Computed values

r2SCAN+rVV10 gives the (311) face of Pt2Zr4N (Fd-3m) a surface energy of 2.4 J/m².
r²SCAN predicts that Y16Mg3Ni4Al (R3m) has a calculated band gap of 0.0 eV.
r²SCAN predicts that the (10-1) face of Ca2B6O11 (P21/c) has a surface energy of 0.8 J/m².
Boltzmann equation in r2SCAN, with S's mass set to 12 gives stannite InZn2CuS4 (I-42m) (temperature: 300, mass of: S, mass: 12.0) a mean lattice thermal conductivity at 300 K by the Boltzmann equation in r2SCAN, with one element's mass changed of 15.12 W/(m K), a lattice thermal conductivity in its best direction at 300 K by the Boltzmann equation in r2SCAN, with one element's mass changed of 15.40 W/(m K), a lattice thermal conductivity in its worst direction at 300 K by the Boltzmann equation in r2SCAN, with one element's mass changed of 14.57 W/(m K), a ratio of the best direction's lattice thermal conductivity to the worst's at 300 K by the Boltzmann equation in r2SCAN, with one element's mass changed of 1.06, a mean lattice thermal conductivity with one isotope of each element at 300 K by the Boltzmann equation in r2SCAN, with one element's mass changed of 15.44 W/(m K) and a mean width of the phonons, as a share of their frequency, at 300 K by the Boltzmann equation in r2SCAN, with one element's mass changed of 1.31 %.
r²SCAN gives the (110) face of FeTi4 (I4/m) a surface energy of 1.9 J/m².
r²SCAN predicts that Ga2Y4O (I4/mmm) has a bulk modulus of 78 GPa.
r²SCAN gives NiZnSi2O6 (C2/c) a largest atomic moment of 1.68 μB, a magnetisation of 0.00 T and a lead of parallel spins over the best other order of -1 meV per magnetic atom.
Boltzmann equation in r2SCAN, with Ca's mass set to 137.3 gives Lu2CaO4 (Pnma) (temperature: 300, mass of: Ca, mass: 137.3) a share of the lattice thermal conductivity that is tunnelling between modes at 300 K by the Boltzmann equation in r2SCAN, with one element's mass changed of 16.69 %, a share of the heat-carrying phonons' scattering that is by four-phonon collisions at 300 K by the Boltzmann equation in r2SCAN, with one element's mass changed of 15.4 %, a free path beyond which half of the heat is carried at 300 K by the Boltzmann equation in r2SCAN, with one element's mass changed of 7.8 nm, a lattice thermal conductivity along a at 300 K by the Boltzmann equation in r2SCAN, with one element's mass changed of 1.91 W/(m K), a lattice thermal conductivity along b at 300 K by the Boltzmann equation in r2SCAN, with one element's mass changed of 4.37 W/(m K) and a lattice thermal conductivity along c at 300 K by the Boltzmann equation in r2SCAN, with one element's mass changed of 1.91 W/(m K).